{"formula": "methylated amorphous SiO2 with 2.8 Si-CH3/nm² and 1.4 OH/nm² (model of SiOCH)", "case": "reaction O-H* + Ir(acac)3 → O-Ir(acac)2* + Hacac (Ir(acac)3 = tris(acetylacetonato)iridium) at a full inhibitor layer of (dimethylamino)trimethylsilane (bound by SiMe3(NMe2) + H* → SiC3H9* + C2H7N; 0.7 per nm²), 1.45 nm² slab cell, gas phase at 10 Pa", "xc": "transition-state theory on optB88-vdW//r2SCAN+rVV10", "remark": "not checked against measurements; one patch of a glass that a learned potential made; the slab may have a lower form; with estimated vibrations", "log10 of the rate constant of desorption of the gaseous product in s⁻¹ (250 °C)": 2.4, "log10 of the reaction probability per collision (250 °C)": -22.2}